Computed values

Compound  Case  Theory  Remark  d_min(O–Hf) [angstrom]  Longest O–Hf bond length [angstrom]  Distance from surface O to the bonded Hf atom of the adsorbate [angstrom]
hydroxylated m-HfO2(-111) slab with 2.3 singly coordinated and 2.3 bridge-bonded OH groups per nm² of surface  surface O atom (bonded to 3 Hf, and to Hf of the adsorbate; 1.1 Å below the adsorbate-free surface's top heavy atom) beside intact adsorbed Hf(NMe2)4, at a coverage of 0.76/nm²  r2SCAN+rVV10  at best metastable, as a reacted form is lower  2.19  2.30  2.25